We ran r2SCAN+rVV10//rev-vdW-DF2 on N2O adsorbed on Rh(111) precovered with 1.9 (EtCp) per nm² (1.57 nm² cell) (remark: the same calculation in rev-vdW-DF2 missed its lab check on clean surfaces; the slab's lower magnetic state isn't used) and found that its adsorption energy E$_{ads}$ (negative = bound) is -1.06 eV.
When CH$_3$CCH adsorbed on θ-CuAl$_2$(101) (Al/Cu-terminated) is calculated with rev-vdW-DF2 (remark: this method missed its lab check), the adsorption energy E$_{ads}$ (negative = bound) is -1.93 eV and the formation energy referenced to gas-phase CH$_4$ and H$_2$ is 2.91 eV.
We ran HSE06-D3//r2SCAN+rVV10 on SiH$_2$I$_2$ on bare tetragonal rutile TiO$_2$(110) (coverage 0.87 × 10¹⁴ cm⁻², molecular state) (remark: not checked against measurements; depends on the slab's thickness; at best metastable, as a reacted form is lower in r2SCAN+rVV10) and found that its adsorption energy (negative if bound) is -1.27 eV.
When Al(EtCp)Cl2 adsorbed on Al/Ru-terminated RuAl(110) is calculated with RPBE//rev-vdW-DF2 (remark: the same calculation in rev-vdW-DF2 missed its lab check; an adsorbate's ring lies on the surface, and has nearly left its metal), the adsorption energy E$_{ads}$ (negative = bound) is -1.14 eV and the formation energy w.r.t. Al(s) + CH$_4$(g) + HCl(g) + H$_2$(g) is 4.77 eV.
We ran RPBE//rev-vdW-DF2 on HF on PtSi(011) (axes b < a < c), Si termination, precovered with 5.1 F per nm² (surface cell area 1.58 nm²) (remark: the same calculation in rev-vdW-DF2 missed its lab check on clean surfaces) and found that its adsorption energy E$_{ads}$ (negative = bound) is -0.01 eV and its shift in adsorption energy vs. the clean surface (positive if weaker) is 0.03 eV.
When Ir(acac)(CO)2 adsorbed on Ir(211) precovered with 6.6 CH3 per nm² (1.82 nm² cell, acac: acetylacetonate) is calculated with optB88-vdW//rev-vdW-DF2 (remark: the same calculation in rev-vdW-DF2 missed its lab check on clean surfaces), the adsorption energy E$_{ads}$ (negative = bound) is -1.46 eV and the shift in adsorption energy vs. the clean surface (positive if weaker) is 2.79 eV.
We ran r2SCAN+rVV10 on MeOH adsorbed on β-Si3N4(0001) with 6.0 Si-H and 6.0 NH per nm² (coverage 0.67 × 10¹⁴ cm⁻², molecular state) (remark: not checked against measurements) and found that its adsorption energy (negative if bound) is -0.50 eV.
We ran rev-vdW-DF2//r2SCAN+rVV10 on SiH$_2$I$_2$ on Si(100)(2×1) with a single NH$_2$ and a single H on each dimer, the NH$_2$ groups aligned on one side of the row (coverage 0.85 × 10¹⁴ cm⁻², molecular state) (remark: not checked against measurements; at best metastable, as a reacted form is lower in r2SCAN+rVV10) and found that its adsorption energy (negative if bound) is -0.54 eV.
When SiHMe3 adsorbed on fluorinated rutile SnO2(110), with 4.7 terminal F and 4.7 bridging F per nm² (coverage 0.78 per nm², intact) is calculated with ωB97M-V//r2SCAN+rVV10 (remark: not checked against measurements; depends on the slab's thickness; at best metastable, as a reacted form is lower in r2SCAN+rVV10), the adsorption energy (negative if bound) is -0.48 eV.
When SiHCl3 adsorbed on Si-terminated tetragonal MoSi2(112) precovered with 16.9 Si per nm² (1.24 nm² cell) is calculated with rev-vdW-DF2 (remark: this method missed its lab check on clean surfaces; the surface itself rearranges; the layer rearranges into a lower form than its reference; the layer has a lower arrangement that the search missed), the adsorption energy E$_{ads}$ (negative = bound) is -0.45 eV and the shift in adsorption energy vs. the clean surface (positive if weaker) is -0.05 eV.
We ran optB88-vdW//rev-vdW-DF2 on Mo(PhMe)2 adsorbed on Mo(110) precovered with 9.1 NH per nm² (surface cell area 1.75 nm²) (remark: the same calculation in rev-vdW-DF2 missed its lab check on clean surfaces; the layer has a lower arrangement that the search missed) and found that its adsorption energy E$_{ads}$ (negative = bound) is -0.77 eV and its shift in adsorption energy vs. the clean surface (positive if weaker) is 1.17 eV.
We ran ωB97M-V//r2SCAN+rVV10 on CF$_2$ on GaN(0001) whose topmost Ga atoms carry H at 75% occupancy (coverage 0.95 × 10¹⁴ cm⁻², molecular state) (remark: not checked against measurements; the slab has an unscreened polarization field; at best metastable, as a reacted form is lower in r2SCAN+rVV10) and found that its adsorption energy (negative if bound) is -1.17 eV.
When GaMe3 adsorbed on GaAs(100)-(2×2), ending in As-S pairs (coverage 0.78 × 10¹⁴ cm⁻², molecular state) is calculated with rev-vdW-DF2//r2SCAN+rVV10 (remark: not checked against measurements; at best metastable, as a reacted form is lower in r2SCAN+rVV10), the adsorption energy (negative if bound) is -0.73 eV.
When PH$_3$ on F-passivated α-Al$_2$O$_3$(0001) with 5.1 terminal and 5.1 bridging F per nm² (coverage 0.73 × 10¹⁴ cm⁻², molecular state) is calculated with HSE06-D3//r2SCAN+rVV10 (remark: not checked against measurements), the adsorption energy (negative if bound) is -0.78 eV.
When SiH(NMe2)3 adsorbed on aminated monoclinic HfO2(001), with 3.8 bridging NH2 and 3.8 bridging OH per nm² (coverage 0.95 per nm², intact) is calculated with ωB97M-V//r2SCAN+rVV10 (remark: not checked against measurements; the surface is metastable, as it has a lower form), the adsorption energy (negative if bound) is -1.00 eV.
We ran optB88-vdW//rev-vdW-DF2 on TaBr$_5$(ads) on Al$_3$Ta(110) (Al-term., 7.2 CH$_3$/nm² preadsorbed) (surface cell area 1.4 nm²) (remark: the same calculation in rev-vdW-DF2 missed its lab check on clean surfaces; an adsorbed state may be short-lived; the layer has a lower arrangement that the search missed) and found that its adsorption energy E$_{ads}$ (negative = bound) is -0.66 eV.
When Ni(acac)2 adsorbed on Al/Ni-terminated NiAl(110) precovered with 4.9 C2H5 per nm² (1.64 nm² cell, acac: acetylacetonate) is calculated with RPBE//rev-vdW-DF2 (remark: the same calculation in rev-vdW-DF2 missed its lab check on clean surfaces), the adsorption energy E$_{ads}$ (negative = bound) is 0.38 eV.
We ran rev-vdW-DF2//r2SCAN+rVV10 on acetic acid adsorbed on AlN(0001), with three F for every four top Al atoms (coverage 1.00 × 10¹⁴ cm⁻², molecular state) (remark: not checked against measurements; the slab has an unscreened polarization field; a bond of the surface opens) and found that its adsorption energy (negative if bound) is -2.70 eV.
We ran r2SCAN+rVV10 on ZnEt2 adsorbed on fluorinated wurtzite ZnO(0001), with 5.6 bridging F per nm² (coverage 0.92 × 10¹⁴ cm⁻², molecular state) (remark: not checked against measurements; the slab has an unscreened polarization field; a bond of the surface opens) and found that its adsorption energy (negative if bound) is -1.78 eV.
We ran optB88-vdW//rev-vdW-DF2 on chd adsorbed on Ru(0001) precovered with 1.3 dmbd per nm² (1.59 nm² cell, chd: 1,3-cyclohexadiene, dmbd: 2,3-dimethylbutadiene) (remark: the same calculation in rev-vdW-DF2 missed its lab check on clean surfaces) and found that its adsorption energy E$_{ads}$ (negative = bound) is -2.09 eV.
When ZnEt2 adsorbed on Ge(111), with one Cl on each top Ge atom (coverage 0.80 per nm², intact) is calculated with r2SCAN+rVV10 (remark: not checked against measurements; at best metastable, as a reacted form is lower in r2SCAN+rVV10), the adsorption energy (negative if bound) is -0.40 eV.
We ran RPBE-D3//r2SCAN+rVV10 on EtOH adsorbed on fluorinated MgO(111), with 13.1 bridging F per nm² (coverage 1.09 × 10¹⁴ cm⁻², molecular state) (remark: not checked against measurements) and found that its adsorption energy (negative if bound) is -0.27 eV.
When adsorbed SiH$_2$Cl$_2$ on clean NiO(100) (coverage 0.73 × 10¹⁴ cm⁻², molecular state) is calculated with rev-vdW-DF2//r2SCAN+rVV10 (remark: not checked against measurements; no Hubbard U), the adsorption energy (negative if bound) is -1.51 eV.
We ran optB88-vdW//rev-vdW-DF2 on monatomic chlorine adsorbed on the Si-terminated (112) facet of tetragonal-phase WSi$_2$ after adsorption of 16.9 fluorine atoms per square nanometer (surface cell area 1.24 nm²) (remark: the same calculation in rev-vdW-DF2 missed its lab check on clean surfaces; the surface itself rearranges; the layer rearranges into a higher form than its reference, and a lower one may exist; the layer has a lower arrangement that the search missed; may include a further rebuilding of the surface) and found that its adsorption energy E$_{ads}$ (negative = bound) is -2.77 eV and its shift in adsorption energy vs. the clean surface (positive if weaker) is 1.03 eV.